Computed values

Compound  Space group  System  Method  Remark  Result
bare β-Si<sub>3</sub>N<sub>4</sub> (0001) surface  -  N atom (bonded to C and W, and to Si of the surface) of intact adsorbed W(NtBu)2(NMe2)2, at a coverage of 0.67/nm²  r2SCAN ΔSCF on r2SCAN+rVV10 geometries  not checked against measurements; the surface is metastable, as it has a lower form; partly dissociated, with a bond stretched by over 18%; less sure, as electrons probably drifted into a level that the hole pulls down  core-level N 1s binding-energy shift (relative to N bonded to C and W in gaseous W(NtBu)2(NMe2)2) 0.71 eV; final-state (screening) part of the N 1s shift (relative to N bonded to C and W in gaseous W(NtBu)2(NMe2)2) -1.03 eV
wurtzite GaN  P6<sub>3</sub>mc, no. 186  point defect Be<sub>i</sub>, charge +2, atom: N with 1 Be at 1.68 Å and 4 Ga at 2.03 to 2.10 Å, 1.7 Å from the defect  HSE06 ΔSCF on r2SCAN geometries  such values missed their lab check  ΔBE(N 1s) vs. defect-free bulk 1.44 eV
SiO<sub>2</sub>-on-Si<sub>3</sub>N<sub>4</sub> structure  -  N atom (bonded to 2 Si at 1.62 to 1.65 Å with an angle of 135°; 3.4 Å from the defect's centre; 2.6 Å into the amorphous Si3N4 from the interface) at a Si dangling bond (backed by two N and one O) with As in place of the Si (charge -1; spin moment 1 μB; 0.1 Å into the amorphous Si3N4 from the interface) in a stack  r2SCAN ΔSCF on HSE06 geometries  atoms' shifts narrowly missed their lab check; one small model of the interface; the mean of any spin-split line  N 1s chemical shift from the average binding energy in the bulk-like region of the amorphous Si<sub>3</sub>N<sub>4</sub> in the absence of the defect -2.28 eV
(NH<sub>2</sub> + H)/AlN(10-10) (one Al-NH<sub>2</sub> bond per top Al, one N-H bond per top N)  -  N atom (in C6H18N3Sn; bonded to 2 C and Sn; one of 2 alike) of the adsorbed product of the step N-H* + Sn(NMe2)4 → N-Sn(NMe2)3* + HNMe2, at a coverage of 1.08/nm²  r2SCAN ΔSCF on r2SCAN+rVV10 geometries  not checked against measurements; the product may have lower forms  N 1s binding energy shift with respect to N bound to 2 C and one Sn in gas-phase TDMASn -2.05 eV; initial-state contribution to the N 1s core-level shift relative to N bonded to 2 C and Sn in gas-phase Sn(NMe2)4 -1.20 eV; ΔE<sub>FS</sub>(N 1s) relative to N bonded to 2 C and Sn in gaseous Sn(NMe2)4 -0.85 eV
non-crystalline SiO<sub>2</sub> carrying 4.1 OH per nm² of surface  -  N atom (in C6H16N2Zr; bonded to 2 C and Zr; one of 2 alike) of the adsorbed product of the step O-H* + O-Zr(NEtMe)3* → (O)2Zr(NEtMe)2* + HNEtMe (earlier: Zr(NEtMe)4 binds at O-H and loses NEtMe as HNEtMe), at a coverage of 0.69/nm²  HSE06 ΔSCF on r2SCAN+rVV10 geometries  not checked against measurements; one small patch, and a learned potential made the glass; the surface is metastable, as it has a lower form; the product may have lower forms  N 1s core-level shift with respect to N bound to 2 C and Zr in gaseous Zr(NEtMe)4 0.65 eV
hydroxylated m-HfO<sub>2</sub>(-111) with terminal and bridging OH coverages of 2.3 and 2.3 nm⁻²  -  N atom (in C8H19N2OW; bonded to C and W, and to Hf of the surface) of the adsorbed product of the step O-W(NtBu)2(NMe2)* + H2O → O-W(NtBu)2(OH)* + HNMe2 (earlier: W(NtBu)2(NMe2)2 binds at O-H and loses NMe2 as HNMe2), at a coverage of 0.76/nm²  HSE06 ΔSCF on r2SCAN+rVV10 geometries  not checked against measurements; the product may have lower forms  core-level N 1s binding-energy shift (relative to N bonded to C and W in gaseous W(NtBu)2(NMe2)2) 0.24 eV